{"compound": "PdUCl6", "space_group": "C2/m", "method": "r2SCAN+rVV10 shifted to the HSE06 gap", "calculated absorption threshold measured from the band-gap energy [eV]": 0.00, "E_onset (direct absorption, α = 10/μm) [eV]": 1.84, "maximum theoretical PV efficiency for a 0.5-micrometer-thick absorber (direct absorption only) [%]": 26.4}
{"compound": "EuGaGe", "space_group": "#194", "method": "r2SCAN", "volume-normalised absorption cross-section of a small spherical particle in water over 400–700 nm [μm²/μm³]": 14, "volume-normalised absorption cross-section of a small spherical particle in water over 700–1350 nm [μm²/μm³]": 5.2}
{"compound": "BaAg₂SiTe₃S", "space_group": "#8", "method": "r2SCAN+rVV10", "conduction-band effective mass at 6° from the a axis [m_e]": 0.41, "conduction-band effective mass along b [m_e]": 0.47, "electron effective mass at 6° from the normal to the ab plane [m_e]": 0.59}
{"compound": "RaSnO3", "space_group": "Pm-3m", "method": "r2SCAN", "formation enthalpy [eV per atom]": -2.37}
{"compound": "Yb₂CuGe₄O₁₂", "space_group": "#2", "method": "r2SCAN", "m(Yb) [μB]": 0.95, "m(Cu) [μB]": -0.70}
{"compound": "C₄H₆HgN₈S₂", "space_group": "#14", "method": "r2SCAN+rVV10", "electron effective mass along a direction 2° from [001] [m_e]": 1.3, "conduction-band effective mass along b [m_e]": 12, "me* at 2° from the (100) plane normal [m_e]": 42}
{"compound": "Zr₂Ni₂Sn", "space_group": "#65", "method": "r2SCAN", "bare plasma frequency ωpl [eV]": 4.21, "vF,rms [×10⁵ m/s]": 4.70, "ρ·λ [×10⁻¹⁶ Ω m²]": 13.6, "lowest free-carrier plasma energy [eV]": 2.61, "highest plasma frequency ωp in any direction [eV]": 5.65, "electrical resistivity times electron mean free path (ρ·λ) for transport along the best axis [×10⁻¹⁶ Ω m²]": 7.92}
{"compound": "Hf₃Zr₄Fe₂", "space_group": "#2", "method": "r2SCAN", "mean Bader basin volume V_Bader of Hf [Å³]": 19.6, "mean Bader basin volume V_Bader of Zr [Å³]": 19.8, "mean Bader basin volume V_Bader of Fe [Å³]": 21.1}
{"compound": "LaAg3Au", "space_group": "P21/m", "method": "r2SCAN", "per-atom electron population of the occupied Au(5d) states": 9.6, "mean energy of the filled gold 5d states measured from the Fermi level [eV]": -4.81}
{"compound": "Ir₈In", "space_group": "#139", "method": "r2SCAN", "reflectance at 450 nm [%]": 64, "reflectance at 550 nm [%]": 69, "reflectance at 633 nm [%]": 70, "reflectance at 650 nm [%]": 70}
{"compound": "Ra₂CrPaO₆", "space_group": "#225", "method": "HSE06", "magnitude of the largest Cr magnetic moment within atomic spheres [μB]": 2.51}
{"compound": "Sr14Sn3P12", "space_group": "R3", "method": "HSE06", "calculated energy gap [eV]": 1.69}
{"compound": "La₂SnN", "space_group": "#66", "method": "r2SCAN+rVV10", "density of states at the Fermi level with spin-orbit coupling [per eV per atom]": 0.38}
{"compound": "Na₂LaAcSe₄", "space_group": "#10", "method": "r2SCAN+rVV10", "electron DOS effective mass [m_e]": 0.79, "effective density of states for electrons at T = 300 K [cm^-3]": 1.8e+19, "splitting between the lowest and second-lowest conduction bands [eV]": 0.06, "hole mass [m_e]": 1.4, "mdh* [m_e]": 4.1, "VB effective density of states at 300 K [cm^-3]": 2.1e+20}
{"compound": "BiAsO₄", "space_group": "#31", "method": "r2SCAN", "me* [m_e]": 0.89}
{"compound": "Sc₂ZrSnN", "space_group": "#123", "method": "r2SCAN", "elastic modulus c11 [GPa]": 198, "elastic modulus c12 [GPa]": 79.7, "elastic modulus c13 [GPa]": 101, "elastic modulus c33 [GPa]": 186, "elastic modulus c44 [GPa]": 48.0, "elastic modulus c66 [GPa]": 83.6}